First-principles data

Task: estimate the DFT (r2SCAN) result for Fe₆GaSi (#123).
Answer: lowest bulk plasmon energy 18.67 eV and −ε′/ε″ (633 nm) 0.01

Q: What does DFT (r2SCAN) give for NaGd₂OsO₆ (#14)?
A: The principal component of the electric field gradient at the osmium site is 4.64 ×10²¹ V/m², the Os quadrupolar asymmetry parameter ηQ is 0.60, the magnitude of the Os quadrupole coupling constant is 96.4 MHz and the highest-frequency Os NQR line is 51.0 MHz.

Task: estimate the DFT (r2SCAN) result for La₅Ni₂Sb (#140).
Answer: magnitude of the Sb quadrupole coupling constant 27.6 MHz and highest-frequency Sb NQR line 8.29 MHz

Task: estimate the r2SCAN+rVV10 with HSE06 band edges result for Tlᵢ in Rb₃Tl₂I₅ (#12).
Answer: transition level ε(−1/0) measured down from the CBM 0.76 eV

Q: What does r2SCAN+rVV10 give for ZnIn₂Te₂S₂ (#1)?
A: The Zn root mean square displacement (1D RMSD) at 0 K is 0.050 Å, the In root mean square displacement (1D RMSD) at 0 K is 0.043 Å, the Te root mean square displacement (1D RMSD) at 0 K is 0.041 Å and the S root mean square displacement (1D RMSD) at 0 K is 0.054 Å.

Q: What does DFT (r2SCAN) give for the 193Ir Mössbauer spectrum of FeIrAl2 (P4/mmm)?
A: The electric quadrupole splitting at the iridium nucleus is 2.31 mm/s, the principal component of the electric field gradient at the iridium site is 15.0 ×10²¹ V/m² and the Ir quadrupolar asymmetry parameter ηQ is 0.00.

Task: estimate the r2SCAN+rVV10 result for BaAu₂SnS₄ (#20).
Answer: Sn a-axis RMS displacement at 298 K 0.096 Å, rms vibrational amplitude of Sn in the b direction at 298 K 0.121 Å, rms thermal displacement of Sn atoms parallel to c at 298 K 0.123 Å, S a-axis RMS displacement at 298 K 0.113 Å, rms vibrational amplitude of S in the b direction at 298 K 0.129 Å and rms thermal displacement of S atoms parallel to c at 298 K 0.126 Å

Task: estimate the r2SCAN with hybrid band edges result for an amorphous Sr₀.₇Si₀.₃O₁.₃/4H-SiC gate stack (remark: a learned potential made the glass; this method failed a lab check: barrier for electrons).
Answer: conduction band discontinuity (Sr₀.₇Si₀.₃O₁.₃ minus 4H-SiC) 0.697 eV

Task: estimate the DFT (r2SCAN) result for Mg₈RuSn₂ (#71).
Answer: universal elastic anisotropy (AU) 2.0

Q: What does DFT (r2SCAN) give for Pd₂Pt₅Cu (#139)?
A: The principal component of the electric field gradient at the palladium site is -0.01 ×10²¹ V/m².

Task: estimate the DFT (r2SCAN) result for Cu2ZnSiTe2S2 (C2).
Answer: Cu a-axis RMS displacement at 298 K 0.119 Å, rms vibrational amplitude of Cu in the b direction at 298 K 0.126 Å, rms thermal displacement of Cu atoms parallel to c at 298 K 0.122 Å, Zn a-axis RMS displacement at 298 K 0.113 Å, rms vibrational amplitude of Zn in the b direction at 298 K 0.110 Å and rms thermal displacement of Zn atoms parallel to c at 298 K 0.110 Å

Q: What does r2SCAN+rVV10 with HSE06 band edges give for a RhTe(101̄0)/Si(100) stack (remark: this method failed a lab check: a barrier's change between two metals on one substrate)?
A: The barrier height ΦBn is 0.86 eV and the barrier height ΦBp is 0.25 eV.

Task: estimate the DFT (r2SCAN) result for Y3IrSi3 (C2/m).
Answer: principal component of the electric field gradient at the iridium site 13.3 ×10²¹ V/m², Ir quadrupolar asymmetry parameter ηQ 0.72, magnitude of the Ir quadrupole coupling constant 263 MHz and highest-frequency Ir NQR line 142 MHz

Q: What does DFT (r2SCAN) give for Sc3TiPt4 (I4/mmm)?
A: The principal component of the electric field gradient at the platinum site is 6.56 ×10²¹ V/m² and the Pt quadrupolar asymmetry parameter ηQ is 0.51.

Task: estimate the DFT (r2SCAN) result for Y2IrIn8 (P4/mmm).
Answer: principal component of the electric field gradient at the iridium site 3.70 ×10²¹ V/m², Ir quadrupolar asymmetry parameter ηQ 0.00, magnitude of the Ir quadrupole coupling constant 73.0 MHz and highest-frequency Ir NQR line 36.5 MHz

Task: estimate the DFT (r2SCAN) result for La2PtCu3 (Pmm2).
Answer: principal component of the electric field gradient at the platinum site 25.1 ×10²¹ V/m² and Pt quadrupolar asymmetry parameter ηQ 0.34